Sc6ZnS2 [P-62m] | PET-OMat-S (machine-learned potential) | E_form: -0.8 eV atom⁻¹
BaMg2La [Fm-3m] | r2SCAN (remark: without LO-TO splitting) | highest-frequency Γ mode without LO–TO splitting: 177 1/cm
CuHfSi [P6₃/mmc] | HSE06 | min. optical phonon freq. at Γ (imag. as negative): 106.8 1/cm
ordered Sn₁.₅GeSi₀.₅N₄ [R3m] | BEEF-vdW | average electron effective mass: 0.21 m_0
MgPb4SSe4 [I4/m], +0.5% biaxial strain in the (001) plane | HSE06 (remark: doubtful: the k-points may have missed a band edge, or a crossing of bands) | computed lowest direct bandgap: 1.526 eV
Ru₄VSc₃ [R3̄m], -0.75% biaxial strain parallel to (0001) | PBEsol | atomic volume: 15 Å³ per atom
InCu₄La [Cmmm], same cell size and shape as LaPd₄In | LDA | density of states N(E) averaged over approximately EF ± 0.2 eV: 0.485 states/eV per atom
CaBi2O6 [P-31m], +0.5% biaxial strain in the (10-10) plane | PBEsol | computed band gap: 1.1 eV
Mn₂PbSeTe₂ [P3m1] | MS2 (remark: not the ground state) | computed band gap: 0.3 eV
Pb₂Co₂Ir₂FeMn [P4̄m2] | r2SCAN | density of states N(E) averaged over approximately EF ± 0.2 eV: 0.208 states/eV per atom | spin polarisation near the Fermi level: 84.29 % | largest atomic spin magnetic moment: 3.888 μB
CrTa₂Te₆ [C2/m] | HSE06 (remark: doubtful: it includes the strain energy of another functional's geometry) | E_form: -0.4 eV atom⁻¹
Ni₅Co₄Mo₃ [P4/mmm], uniaxial strain ∥ [110]: -0.75% | PBEsol | atomic volume: 11 Å³ per atom
Ir₅Hf₃ [Pbam] | r2SCAN | ρ: 18.98 g/cm^3 | ⟨dNN⟩: 2.731 Å | a: 5.620 Å | unit-cell parameter b: 11.15 Å | cell parameter along the c axis: 4.179 Å | mean first-shell distance at the Ir site: 2.876 Å
Sn₄CuAuNi₂ [P3̄m1] | PBEsol | E_form: -0.2 eV atom⁻¹
VInCaF₆ [P312], +2% uniaxial deformation along [0001], cell otherwise fixed | TASK | net spin moment: 0.2 μB per atom
corundum-type Ta₂Mg₄O₉ [P3̄c1], (0001)-plane biaxial strain: +1.5%, cell clamped out of plane | r2SCAN | average electron effective mass: 1.14 m_0
GaAg₂BSe₄ [Aem2] | PBEsol | atomic volume: 22 Å³ per atom
BiAl₂Rb₂AsH₂ [Pm], uniaxial strain ∥ [010]: -1.6% | PBEsol | average electron effective mass: 0.12 m_0
ordered YIn₀.₅Ga₀.₅CO [P3m1] | DD-r²SCANH | computed band gap: 2.4 eV
KHSe [P2₁/m] | HSE06 (remark: doubtful: it relaxed to a cell whose proportions differ from the given one's by over 8%) | computed lowest direct bandgap: 3.680 eV | harmonic mean of the directional hole effective masses: 0.911 m_0 | Hill shear modulus: 5.34 GPa | Hill-averaged Young's modulus: 14.01 GPa | Poisson's ratio (Hill): 0.313 | polycrystalline P-wave velocity: 2.805 km/s
Mg2Mn2S3Se [R-3m] | PBEsol (remark: not the ground state) | atomic volume: 17 Å³ per atom
Zr2TiS3Se3 [R3], +0.5% uniaxial strain along [11-20] | r²SCAN0 | computed lowest direct bandgap: 2.383 eV
FeSn5 [I4/mcm] | PBEsol | min. optical phonon freq. at Γ (imag. as negative): 39.29 1/cm
ZrMgNa₂SeS₃ [C2/m], C2/m ordering, 44% unlike pairs | HSE12s (remark: doubtful: it includes the strain energy of another functional's geometry) | relative energy vs. Pm ordering: -0.130 meV per atom